DFT results

crystal & case & functional & remark & ⁹³Nb quadrupolar coupling constant (C$_{Q}$) [MHz] \\
\hline
baddeleyite-type hafnium(IV) oxide & nearest-neighbor Nb$_{\mathrm{Hf}}$–Lu$_{\mathrm{Hf}}$ pair, charge -1, spin 1/2, about C1 symmetry, nucleus: Nb with 7 O at 2.00 to 2.27 Å, part of the defect and with the most spin & PBEsol on HSE06 geometries & not checked against measurements; the sign means little, as η is near 1 & -105 \\